Task: estimate the harmonic transition-state theory on r²SCAN+rVV10//rev-vdW-DF2 result for the reaction RhCl(CO)2* → RhCl(CO)* + CO* on Rh(211) precovered with 7.5 CO per nm² (1.07 nm² cell) (remark: the same calculation in rev-vdW-DF2 missed its lab check on clean surfaces' barriers; the saddle has no imaginary mode on a rigid slab; the saddle is mainly another motion than the bond's breaking; the slab's lower magnetic state isn't used; may be too fast, as any rise to the separated fragments isn't counted).
Answer: log10 of the forward rate constant in s⁻¹ (200 °C) 11.6, log10 of the forward rate constant in s⁻¹ (300 °C) 11.7 and log10 of the forward rate constant in s⁻¹ (400 °C) 11.8